First-principles data

crystal & space group & method & formation energy [eV/atom] \\
\hline
HfNbCSn & P6$_{3}$mc, No. 186 & r2SCAN & -0.68 \\